First-principles data

GFN1-xTB (tight binding) run on TiO (titanium oxide) in P6̄2m, no. 189 finished: near-Fermi-level density of states (DOS, window half-width ≈ 0.4 eV) = 1.363 states/eV per atom
DFT-r2SCAN run on MgCu₈In₃ intermetallic in P3m1, no. 156, neutral Cu vacancy (site 1 of 4), 36-atom cell finished: average nearest-neighbor outward relaxation at the defect site = -0.063 Å, maximum host-atom displacement Δr_max = 0.072 Å
SevenNet-0 (machine-learned potential) run on LaYAuZn in P4mm, neutral Au interstitial, 32-atom cell, from the pure elements finished: formation energy E_f = -0.24 eV
DFT-PBEsol run on ordered Hf₀.₅Zr₀.₅Zn₂ in F4̄3m, no. 216 finished: near-Fermi-level density of states (DOS, window half-width ≈ 0.4 eV) = 0.943 states/eV per atom
DFT-HSE06 run on BaAgGa₃ intermetallic in I4mm, no. 107, (100)-oriented surface, 9.0 Å film finished: vacuum work function = 3.33 eV
DFT-r2SCAN run on NbIr₃ intermetallic in Pm3̄m, no. 221, Mg incorporated on the Ir sublattice, 1 in 24 finished: substitution energy = 1.18 eV
DFT-HSE06 run on Sc4PdGa3 in P4/mmm, (110) surface, 9.4 Å film finished: calculated band gap = 0.00 eV
DFT-r2SCAN run on Be2SeTe in I-42d, (110) surface, 9.5 Å film finished: ionization potential = 5.88 eV
DFT-HSE06 run on Ta2WMo in Fm-3m, neutral W vacancy, 32-atom cell finished: near-Fermi-level density of states (DOS, window half-width ≈ 0.4 eV) = 0.662 states/eV per atom
DFT-r2SCAN run on ordered Ta₂.₅Nb₁.₅CN in P3m1, no. 156, vanadium incorporated on the Nb sublattice (site 1 of 3), 1 in 12 finished: substitution energy = 0.35 eV
EAM (force field) run on MoCo₅ intermetallic in P6̄2m, no. 189, (101̄0)-oriented surface, 15.1 Å film finished: E_surf = 2.06 J/m²
DFT-r2SCAN run on Ir2Rh7 in P-31m, Pt substituting for Ir, 1 in 6 finished: unit-cell parameter a = 4.670 Å, cell length c = 6.605 Å, average nearest-neighbor distance at the 12-coordinate dopant site = 2.717 Å, change in average atomic volume = 0.312 %
DFT (LDA) run on RhCo₂Ni₃Al₆ intermetallic in P4mm, no. 99, Ir incorporated on the Rh sublattice, 1 in 4 (remark: doubtful) finished: total magnetization of the cell = 0.009 μB
DFT-HSE06 run on RbLaW2O8 in C2/m, Cl substituting for O (site 4 of 5), 1 in 16 finished: calculated largest eigenvalue gap in the neighborhood of the Fermi level = 2.786 eV, calculated HOMO-LUMO energy gap ΔEHL = 2.220 eV, total magnetization of the cell = 1 μB
vdW-DF-C09 run on Na₂CrF₄ (sodium chromium fluoride) in P2₁/c, no. 14, (010)-oriented surface, 14.0 Å film finished: net magnetic moment μ = 0.57 Bohr magnetons per atom
DFT (LDA) run on Mg₂ScBiO₆ (magnesium scandium bismuth oxide) in R3, no. 146, Hf incorporated on the Sc sublattice, 1 in 7 (remark: doubtful: it includes the strain energy of another functional's geometry) finished: substitution energy = -0.83 eV
DFT-HSE06 run on MgCd₂Se₃ (magnesium cadmium selenide) in P3̄m1, no. 164 finished: calculated band gap = 1.02 eV
HISS run on RuCo₂Ni₂RhAl₆ in Pmm2, no. 25 (remark: doubtful) finished: formation energy referenced to the Pmm2 phases of RuCo₂Ni₃Al₆ and RuCo₂Rh₃Al₆ = -18.12 meV per atom
DFT-r2SCAN run on FePt₃ intermetallic in P4/mmm, no. 123, Ti incorporated on the Pt sublattice (site 2 of 2), 1 in 24 (remark: doubtful: it includes the strain energy of another functional's geometry) finished: substitution energy = -1.99 eV
EAM (force field) run on Pt₂NiCu₉ intermetallic in P3̄m1, no. 164, (0001)-oriented surface, 18.8 Å film finished: E_surf = 2.14 J/m²
DFT-r2SCAN run on BaIn₂Te₄ (barium indium telluride) in I422, no. 97, (100)-oriented surface, 4.2 Å film finished: E_surf = 0.21 J/m²
DFT-PBEsol run on LaTaGe (lanthanum tantalum germanide) in P4/nmm, no. 129, (100)-oriented surface, 6.1 Å film finished: vacuum work function = 3.39 eV
rVV10 run on InGa3Te2Se2 in R3m, Fe substituting for Ga (next to 1 Ga and 3 Se), 1 in 12 (remark: doubtful: the moment doesn't fit the electron count, so bands are partly filled on this k-mesh) finished: total magnetization of the cell = 3.222 μB, maximum atom-resolved spin moment = 2.956 μB
DFT (LDA) run on Li₂BaMnV₂O₈ in P3̄, no. 147, neutral Li vacancy, 42-atom cell finished: total magnetization of the cell = 14 μB, maximum atom-resolved spin moment = 3.994 μB
LAK run on HfTiPd2Cu2Al2 in P-4m2 finished: near-Fermi-level density of states (DOS, window half-width ≈ 0.4 eV) = 0.398 states/eV per atom
HSEsol run on Zr₃Nb₃C₂N₄ in P4mm, no. 99, Ta incorporated on the Nb sublattice (site 1 of 3), 1 in 12 finished: near-Fermi-level density of states (DOS, window half-width ≈ 0.4 eV) = 0.288 states/eV per atom
SOGGA11 run on PtNi₄ intermetallic in I4/m, no. 87, neutral Ni vacancy, 30-atom cell, Ni-rich (remark: doubtful: it includes the strain energy of another functional's geometry) finished: formation energy E_f = 0.91 eV
DFT-r2SCAN run on Ti₂Fe₃Ge₂ (titanium iron germanide) in R3m, no. 160 finished: near-Fermi-level density of states (DOS, window half-width ≈ 0.4 eV) = 0.573 states/eV per atom, near-EF spin polarization = -39.87 %, maximum atom-resolved spin moment = 1.628 μB
DFT (LDA) run on Mg₃YCu₃ intermetallic, (0001) slab, about 9 Å thick (on the ordered crystal's own axes) finished: near-Fermi-level density of states (DOS, window half-width ≈ 0.2 eV) = 0.574 states/eV per atom
DFT-r2SCAN run on YHf₄Ru₅ intermetallic in P4/mmm, no. 123, (110)-oriented surface, 4.6 Å film finished: near-Fermi-level density of states (DOS, window half-width ≈ 0.2 eV) = 0.855 states/eV per atom
OFR2 run on TiPdZn₂ intermetallic in F4̄3m, no. 216, Cu incorporated on the Pd sublattice, 1 in 8 (remark: doubtful: it includes the strain energy of another functional's geometry) finished: substitution energy = 0.90 eV
DFT-r2SCAN run on Nb3Pd2 in I4/mmm, (101) surface, 11.0 Å film finished: mean nearest-neighbour distance = 2.726 Å, distance between the top and bottom atomic planes of the slab = 10.48 Å, minimum interatomic distance = 2.615 Å